Computed values

formula	space group	case	theory	result
orthorhombic ordered Mg0.75Hg0.25Se	Pmn2_1, no. 31	(010) slab, MgHgSe2-terminated, with Mg2Se2 beneath	r2SCAN+rVV10	outer atoms move out from slab middle (Se) 0.20 Å; outer atoms move out from slab middle (Mg) -0.55 Å; outer atoms move out from slab middle (Hg) -0.63 Å
W3Mo	P4/mmm	(110) surface, ending in half a plane of WMo over 2 W	r²SCAN	outer atoms move out from slab middle (Mo) -0.24 Å; outer atoms move out from slab middle (W) -0.25 Å
chalcopyrite MgSiAs2	-	(101) slab, terminated by a half layer of As, with Mg beneath	r²SCAN	outer atoms move out from slab middle (As) -0.34 Å
Tb3InN	Pm-3m	(110) surface, ending in half a plane of Tb over TbInN	r²SCAN	outer atoms move out from slab middle (Tb) -0.28 Å
triclinic RuMo2S4	P-1, no. 2	(100) slab, S-terminated, with MoS beneath	r²SCAN	outer atoms move out from slab middle (S) 0.04 Å
monoclinic AgFe(SO4)2	C2/m, no. 12	(110) slab, O-terminated, with S and O beneath	r2SCAN+U	outer atoms move out from slab middle (O) -0.08 Å
Ba2SeS	R-3m	(10-17) surface, ending in half a plane of S over Ba	r2SCAN+rVV10	outer atoms move out from slab middle (S) -0.19 Å
rhombohedral Sr7Hf(BO3)6	R-3, no. 148	(11-20) slab, O-terminated, with a half layer of Sr and Sr beneath	r²SCAN	outer atoms move out from slab middle (O) -0.12 Å
CaSc4Pd5	P4/mmm	(001) surface, ending in half a plane of Ca over Pd	r²SCAN	outer atoms move out from slab middle (Ca) -0.28 Å
hexagonal Cs3Nb2Br9	P6_3/mmc, no. 194	(10-10) slab, Br-terminated, with a half layer of Cs and 4 Br beneath	r2SCAN+rVV10	outer atoms move out from slab middle (Br) 0.00 Å
monoclinic SnRuTe	P2_1/c, no. 14	(100) slab, Te-terminated, with Ru beneath	r²SCAN	outer atoms move out from slab middle (Te) 0.10 Å
Ba2Ru3O9	I23	(100) surface, ending in half a plane of Ba over half a plane of O, half a plane of O, half a plane of Ba and RuO3	r²SCAN	outer atoms move out from slab middle (Ba) -0.23 Å
rock-salt EuS	-	(110) slab, EuS-terminated, with EuS beneath	r2SCAN+rVV10	outer atoms move out from slab middle (Eu) -0.11 Å; outer atoms move out from slab middle (S) -0.03 Å
Ba5Si3	P4/ncc	(001) surface, ending in Si over 4 Ba	r²SCAN	outer atoms move out from slab middle (Si) -0.77 Å
monoclinic Sr2MnReO6	P2_1/c, no. 14	(010) slab, O-terminated, with O beneath	r²SCAN	outer atoms move out from slab middle (O) -0.26 Å
C10H8Cl2N2OPb	C2	(101) surface, ending in H over H and HCl	r2SCAN+rVV10	outer atoms move out from slab middle (H) 0.03 Å